Computed values

A neutral Pr vacancy in Pr3Pd6Sb5 in Pmmn (site 2a at 0.25 0.25 0.24, Pr-rich) was studied in r²SCAN, where its E_f equals 4.04 eV.

Within r²SCAN, a neutral Cr vacancy defect (v_{Cr}) in TiCr₂AlC₂ in P6₃/mmc (Cr-rich) is found to have an E_f of 3.48 eV.